CaF2-type PtGa₂ / HSE06 hybrid DFT (remark: not checked against measurements) / S_F, summed over both spins 37.7 Å⁻² / average Fermi velocity 13.4 ×10⁵ m/s / Fermi-level DOS per atom 0.316 states/(eV atom)
δ-Pd₂Al₃ (P3̄m1, trigonal) / HSE06 hybrid DFT (remark: not checked against measurements) / S_F, summed over both spins 21.3 Å⁻² / average Fermi velocity 11.6 ×10⁵ m/s / Fermi-level DOS per atom 0.198 states/(eV atom)
L10 PtCd / r2SCAN + spin-orbit coupling (remark: not checked against measurements) / S_F, summed over both spins 26.1 Å⁻² / average Fermi velocity 11.4 ×10⁵ m/s / Fermi-level DOS per atom 0.265 states/(eV atom)
NbPd₂ (Immm, orthorhombic) / r2SCAN meta-GGA (remark: not checked against measurements) / S_F, summed over both spins 36.0 Å⁻² / average Fermi velocity 6.22 ×10⁵ m/s / Fermi-level DOS per atom 0.585 states/(eV atom)
Re₃N (P6̄m2, hexagonal) / HSE06 hybrid DFT (remark: not checked against measurements) / S_F, summed over both spins 35.1 Å⁻² / average Fermi velocity 7.86 ×10⁵ m/s / Fermi-level DOS per atom 0.349 states/(eV atom)